DFT results

crystal & space group & case & theory & surface selenium vacancy formation energy [eV] \\
\hline
orthorhombic InSbSe & Pnma & element: Se & r²SCAN+rVV10 & 1.55 \\
monoclinic Ge$_{2}$Se$_{3}$ & P2$_{1}$/c & element: Se & r²SCAN+rVV10 & 1.52 \\
tetragonal AgAlHg$_{2}$Se$_{4}$ & I$\bar{4}$2m & - & r²SCAN+rVV10 & 1.48 \\
monoclinic zirconium triselenide & P2$_{1}$/m & - & r²SCAN+D4 & 0.52 \\